{"formula": "trigonal ZnBeS2", "sg": "P3m1", "xc": "GLLB-SC", "hole effective mass (harmonic mean over directions) [m_0]": 0.597}
{"formula": "tetragonal Sn3MgO4", "sg": "P4mm", "xc": "PBE+D3(BJ)", "hole effective mass (harmonic mean over directions) [m_0]": 1.090}
{"formula": "Bi2Sb2S3Te3", "sg": "Cm", "case": "+2% biaxial strain in the (010) plane", "xc": "LDA", "hole effective mass (harmonic mean over directions) [m_0]": 0.240}
{"formula": "tetragonal ordered Ba0.5Sr0.5ZrO3", "sg": "P4/mmm", "case": "+1.2% biaxial strain in the (001) plane", "xc": "r2SCAN", "remark": "doubtful", "hole effective mass (harmonic mean over directions) [m_0]": 1.313}
{"formula": "orthorhombic ordered Zr0.25Hf0.75O2", "sg": "C222", "xc": "LDA", "remark": "doubtful", "hole effective mass (harmonic mean over directions) [m_0]": 1.117}
{"formula": "ordered W0.5Mo0.5O3", "case": "2D sheet", "xc": "rev-vdW-DF2", "hole effective mass (harmonic mean over directions) [m_0]": 1.144}
{"formula": "Sn2GeSiO8", "sg": "C2", "case": "-1.5% biaxial strain in the (001) plane, other dimensions held", "xc": "PBEsol", "remark": "doubtful", "hole effective mass (harmonic mean over directions) [m_0]": 5.958}
{"formula": "rhombohedral ordered OsGe0.25Si0.75", "sg": "R3", "case": "-1.5% biaxial strain in the (11-20) plane", "xc": "LDA", "remark": "doubtful", "hole effective mass (harmonic mean over directions) [m_0]": 1.345}
{"formula": "monoclinic ordered Ga0.8Al0.2P0.2As0.8", "sg": "Cm", "case": "+0.75% biaxial strain in the (001) plane", "xc": "PBE", "hole effective mass (harmonic mean over directions) [m_0]": 0.149}
{"formula": "BaSrCl4", "sg": "P4/mmm", "xc": "PBEsol", "remark": "doubtful", "hole effective mass (harmonic mean over directions) [m_0]": 1.058}
{"formula": "tetragonal Ga2LuLaO6", "sg": "P4/mmm", "xc": "r2SCAN", "hole effective mass (harmonic mean over directions) [m_0]": 0.888}
{"formula": "Na2Zn2O3", "sg": "P43212", "case": "-1% biaxial strain in the (100) plane", "xc": "r2SCAN", "hole effective mass (harmonic mean over directions) [m_0]": 1.055, "total energy per atom referenced to zero strain [meV per atom]": 0.818, "half-trace of the in-plane stress tensor (compression negative) [GPa]": -1.337}
{"formula": "orthorhombic MoW2O9", "sg": "Cmmm", "xc": "MS2", "hole effective mass (harmonic mean over directions) [m_0]": 1.850}
{"formula": "trigonal Pb3S2Se", "sg": "P-3m1", "xc": "LAK", "remark": "doubtful", "hole effective mass (harmonic mean over directions) [m_0]": 0.170}
{"formula": "theta-Al2O3", "case": "+2% uniaxial strain along [001], other dimensions held", "xc": "mBJ", "hole effective mass (harmonic mean over directions) [m_0]": 4.211}
{"formula": "Mg2Zn2TeSe3", "sg": "Fmm2", "case": "-1.5% biaxial strain in the (001) plane", "xc": "PBE", "hole effective mass (harmonic mean over directions) [m_0]": 0.357, "total energy per atom referenced to zero strain [meV per atom]": 2.199, "half-trace of the in-plane stress tensor (compression negative) [GPa]": -0.861}